Calculated properties

HSE06 gives a vacancy of N in wurtzite AlN (P63mc) (charge +2, spin 1/2, about C3v symmetry, nucleus: Al with 4 N at 1.86 to 1.93 Å, 5.1 Å from the atom with the most spin, mean of 3 alike) (remark: the isotropic part lacks core polarization) an isotropic ²⁷Al hyperfine coupling a of 2.85 MHz and an axial ²⁷Al hyperfine coupling b (A∥ = a + 2b) of 0.42 MHz.